crystal & system & functional & remark & infrared intensity per cell for polarization perpendicular to the surface [km/mol] \\
\hline
α-cristobalite SiO$_{2}$(101) surface with 4.9 single silanol groups per nm² & band of the symmetric Ru-C stretch of CH bonded to two C and Ru (one mode per cell) at the reacting site before the step O-Ru(C5H5)* + H2O → O-Ru(OH)* + CpH (earlier: RuCp2 binds at O-H and loses Cp as CpH), cell covering 1.6 square nanometres & rev-vdW-DF2 & not checked against measurements; less sure, as it couples to atoms that were held & 6.9 \\
β-Si$_{3}$N$_{4}$(0001) surface terminated with 6.0 NH$_{2}$ and 6.0 NH per nm² & band of the antisymmetric N-H stretch of weakly hydrogen-bonded NH2 bonded to Hf and Si (the higher in wavenumber of 2 such; one mode per cell) at the reacting site after the step N-H* + N-HfCl3* → (N)2HfCl2* + HCl (earlier: HfCl4 binds at N-H and loses Cl as HCl), cell covering 1.5 square nanometres & r2SCAN+rVV10 & not checked against measurements; the product may have lower forms & 7.1 \\